Computed values

Compound  Space group  Case  Method  Near-Fermi-level density of states (DOS, window half-width ≈ 0.4 eV) [states/eV per atom]
CaPd4Al6  P-6m2  neutral Pd vacancy (9-fold site), 33-atom cell  HSE06  0.288